crystal; case; theory; remark; result
dissociative attachment process e + NbF5(C2H4) → F + NbF4(C2H4)⁻ in the gas phase; -; PBE0-D3(BJ)//ωB97X-D3(BJ); not checked against measurements; reaction threshold energy from thermochemistry at 0 K 2.50 eV
amorphous In-Ga-Zn-O (In:Ga:Zn = 1:1:2); "Zn atom (neighbours O at 1.94, 1.98 and 2.12 Å; H at 1.66 Å; nearest metal Zn at 2.89 Å; 1.66 Å from the defect) at an O vacancy holding one H (charge +1; as H on metal; the missing O was bonded to 1 Ga and 2 Zn; nearest metals Zn at 1.7 Å, Zn at 1.8 Å, Ga at 2.6 Å, Zn at 3.1 Å and Ga at 3.2 Å)"; r2SCAN; "not checked against measurements; a learned potential made the glass; without the cell's charged background, about 0.2 eV higher per unit of positive charge; with the core hole its sign may differ"; "initial-state Zn 1s binding energy relative to the average for zinc in the defect-free film 0.48 eV; change in the atom's initial-state Zn 1s binding energy on introducing the defect 0.71 eV"